First-principles data

[r2SCAN+rVV10] bare CoSi2(111), ending in a Si-Co-Si trilayer, surface Co atom (bonded to 6 Si, and to Cl and Ta of the adsorbate; 0.5 Å below the adsorbate-free surface's top heavy atom) beside reacted TaCl5 (split into Cl3Ta (on Co and Si), Cl (on Si) and Cl (on Co and Si)), coverage 0.91 per nm² (remark: other products may be lower): shortest bond length Co-Si = 2.31 Å, longest bond length Co-Si = 2.39 Å, bond length Co-Cl (to the adsorbate) = 2.32 Å, bond length Co-Ta (to the adsorbate) = 2.80 Å